Crystal & Symmetry & Case & Theory & Result \\
\hline
oP10-FeB$_4$ & - & biaxial ε$_∥$ = -2.4%, (100) plane & PET-MAD-S 1.6 (machine-learned potential) & energy relative to the unstrained cell 16.00 meV/atom; mean in-plane stress, positive in tension -15.65 GPa \\
La$_2$YAl$_3$O$_9$ & Cmmm & biaxially strained by +2.4% in the (001) plane, cell otherwise fixed & SevenNet-0 (machine-learned potential) & energy relative to the unstrained cell 16.44 meV/atom; mean in-plane stress, positive in tension 9.639 GPa \\
Mn4Ir3RhSi4 & Pm & -1.6% uniaxial strain along [010] & PET-OMat-S (machine-learned potential) & energy relative to the unstrained cell 2.130 meV/atom; uniaxial stress, positive in tension -2.945 GPa \\
ZrO$_2$ & Pca2$_1$ & biaxial ε$_∥$ = +2%, (100) plane & PET-OMat-S (machine-learned potential) & energy relative to the unstrained cell 12.00 meV/atom; mean in-plane stress, positive in tension 8.242 GPa \\
Mg$_2$TiSn$_3$O$_{10}$ & Cm & biaxial ε$_∥$ = +0.75%, (001) plane & LDA & energy relative to the unstrained cell 1.244 meV/atom; mean in-plane stress, positive in tension 2.426 GPa \\
alpha-Si3N4 & P31c & +0.8% uniaxial strain along [0001] & PET-OMAD-S+D3(BJ) (machine-learned potential) & energy relative to the unstrained cell 0.741 meV/atom; uniaxial stress, positive in tension 2.899 GPa \\
TaNbO$_5$ & Pmn2$_1$ & biaxial ε$_∥$ = +3%, (001) plane & PBEsol & energy relative to the unstrained cell 19.62 meV/atom; mean in-plane stress, positive in tension 7.256 GPa \\
ScIn$_2$GaO$_6$ & R3 & biaxially strained by +3% in the (0001) plane, cell otherwise fixed & MACE-MPA-0 (machine-learned potential) & energy relative to the unstrained cell 26.49 meV/atom; mean in-plane stress, positive in tension 11.06 GPa \\